Computed values

C6H16Br6N4O4Re (P-1) by r²SCAN+rVV10 → modulus of elasticity in shear 7.5 GPa, modulus of elasticity 19.7 GPa, Poisson ratio (ν) 0.31, volumetric mass density 3.11 g cm⁻³, bulk modulus 16.5 GPa, universal elastic anisotropy (A$_{U}$) 3.3